DFT results

* FeCo (Fd-3m, cubic), (111) face: r2SCAN γ_surf 2.65 J m⁻²
* ordered Ba0.5Sr0.5RuRhAs2 (P-4m2, tetragonal), (001) face: r2SCAN γ_surf 0.67 J m⁻²
* KCuAu4 (Cmmm, orthorhombic), (131) face: r2SCAN γ_surf 0.79 J m⁻²
* GeSiB5 (C2), (201) surface: PBEsol γ_surf 2.42 J m⁻²
* SbPO4 (P21/m, monoclinic), (100) face: r2SCAN+rVV10 γ_surf 0.29 J m⁻²
* ordered CaSe0.5S0.5 (P3m1, trigonal), (11-20) face: r2SCAN+rVV10 γ_surf 1.02 J m⁻²
* TeS (P3121, trigonal), (10-10) face: r2SCAN+rVV10 γ_surf 0.20 J m⁻²
* HfTiO4 (P2/c), (120) surface: r2SCAN γ_surf 1.36 J m⁻²
* ordered GeTe0.25Se0.75 (R3m, rhombohedral), (10-11) face: r2SCAN+rVV10 (remark: may be polar) γ_surf 0.35 J m⁻²
* Lu2Bi2Hf3O12 (P-1, triclinic), (10-2) face: r2SCAN γ_surf 0.66 J m⁻²
* MgCu2Si2 (I4/mmm, tetragonal), (103) face: PBEsol γ_surf 1.21 J m⁻²
* K2MgTiO4 (Pca21), (201) surface: r2SCAN+rVV10 γ_surf 0.93 J m⁻²
* Mg2SeF2 (I41/amd, tetragonal), (101) face: r2SCAN γ_surf 0.55 J m⁻²
* TaIr3Au2 (P-3m1, trigonal), (0001) face: r2SCAN γ_surf 0.89 J m⁻²
* rock-salt PbSe (Fm-3m), (110) surface: r2SCAN γ_surf 0.31 J m⁻²
* Y3Sc7O14 (Cm), (10-3) surface: r2SCAN γ_surf 1.39 J m⁻²